compound  case  functional  remark  binding energy E<sub>b</sub> of the phosphorus 2p3/2 level with respect to the vacuum level of the surface without adsorbates (calibrated to one measured line) [eV]
pristine GaAs(110)  P atom (bonded to 3 H, and to Ga of the surface) of intact adsorbed PH3, θ = 0.74 nm⁻²  PBEsol ΔSCF on r2SCAN+rVV10 geometries  its lab check passed, but had no case like this  136.26